Calculated properties

Al3NTe3 [P63/m, No. 176] | r2SCAN+rVV10 | V/N 28.7 Å³/atom
ordered LiGa0.75Al0.25Ge [P63mc, No. 186] | DFT-r2SCAN | enthalpy of formation -0.31 eV/atom
RbAuBr3 [C2/m, No. 12] | DFT-HSE06 | calculated band-gap energy 0.76 eV
NaSbN2(101) surface [I-42d, No. 122] | DFT-r2SCAN | work function Φ 4.43 eV
Hf3Cr2GaN [Fd-3m, No. 227] | DFT-r2SCAN | crystallographic density Dx 10.88 g/cm³ | energy relative to the most stable decomposition products 118 meV/atom | cohesive energy (E_coh) 5.50 eV/atom | density of states at the Fermi level 0.36 per eV per atom
HfNb3Mn4Ge4 [P-62m, No. 189] | DFT (LDA) | enthalpy of formation -0.41 eV/atom
BaLaGaReO6 [P-43m, No. 215] | DFT-HSE06 | max. atomic moment 1.34 μB | magnetization 0.14 T
NiBe3O [P-4m2] | DFT-r2SCAN | enthalpy of formation -1.34 eV/atom